Calculations on alpha-magnesium sesquicarbide with r2SCAN meta-GGA yield a polycrystalline shear modulus in the Voigt-Reuss-Hill approximation of 49.50 GPa, an isotropic Young's modulus in the Voigt–Reuss–Hill (VRH) scheme of 126.8 GPa, a Poisson's ratio (Voigt–Reuss–Hill average) of 0.280, a polycrystalline longitudinal elastic wave velocity vl of 8.501 km s⁻¹, a polycrystalline shear wave velocity of 4.697 km s⁻¹ and a ΘD (elastic) of 670.9 K.
Calculations on Nb(Zr) in ZrTiNi2Ge2 [R3m] (1 in every 4 substituted) with r2SCAN meta-GGA yield a cell parameter a of 4.043 Å, a c-axis lattice parameter of 19.86 Å, a doped-site bond distance d_avg, averaged over the 4 nearest neighbours of 2.453 Å and a ΔV_atom/V_atom of -1.085 %.